low-density amorphous InGaZnO₄ (5.24 g/cm³), O atom (bonded to 4 In at 2.11 to 2.25 Å), no defects, quench #2 by DFT (r2SCAN) (remark: such values missed their lab check; a learned potential made the glass) => quadrupole coupling C_Q of ¹⁷O -2.27 MHz, field-gradient asymmetry η 0.85
dissociation of adsorbed CH₂CHCH₂O into adsorbed CHCHCH₂O and H on Co(0001) by RPBE//rev-vdW-DF2 (remark: not checked against measurements) => reaction energy (each species adsorbed separately) 0.14 eV
diamond cubic Si [Fd-3m], interstitial Ru, charge +1, spin 1/2, about D2d symmetry, nucleus: Si with 4 Si at 2.33 to 2.40 Å and 1 Ru at 2.44 Å, 2.44 Å from the atom with the most spin, mean of 4 alike by r2SCAN on HSE06 geometries => net spin on the atom (in its Voronoi cell) 0.065 electrons
a-SiO₂ with 4.1 surface OH sites per nm², etch step (*O)3SiF + H2O(g) + H2O(g) → (*O)2SiF(OH) + *OH + H2O(g) (H2O breaking the Si-O back bond, with a second H2O as the proton's relay), attack on the 1.61 Å bond of the Si with pre-reaction bonds to F (1.58 Å) and O (1.60, 1.61, 1.63 Å), in a cell of 1.45 nm² by r2SCAN+rVV10 (remark: not checked against measurements; one patch of a glass that a learned potential made; one site of one small amorphous model; the reference surface relaxed to a lower form; the surface is metastable, as it has a lower form) => co-adsorption energy of both molecules before reaction (negative if bound) -1.27 eV